Simulation summary

Crystal, Symmetry, Method, Result
C20H24N2O14Rb2, No. 2, r2SCAN+rVV10, quadrupole coupling size (N) 3.28 MHz; highest NQR line (N) 2.46 MHz
EuNi5As3, Cmcm, DFT (r2SCAN), elastic constant (C44) 39.6 GPa; elastic constant (C55) 70.4 GPa; elastic constant (C66) 47.3 GPa